{"compound": "wurtzite ZnO", "space_group": "P63mc", "system": "Ag on Zn's site next to Ga on Zn's site, charge +1, spin 1/2, about C1 symmetry, nucleus: Zn with 4 O at 1.96 to 1.99 Å, 3.08 Å from the atom with the most spin", "method": "DD-PBE0 on HSE06 geometries", "⁶⁷Zn electric quadrupole coupling e²qQ/h [MHz]": 7.07, "net spin within the atom's Voronoi cell [electrons]": 0.004}